Formula	Case	Method	Thermopower at room temperature for a doping level of 1e+18 cm⁻³ [uV/K]	Thermopower at room temperature for a doping level of 1e+19 cm⁻³ [uV/K]	Thermopower at room temperature for a doping level of 1e+20 cm⁻³ [uV/K]
cubic double perovskite Sr2AlSbO6	electron carriers	r2SCAN with spin–orbit coupling	-351	-166	-47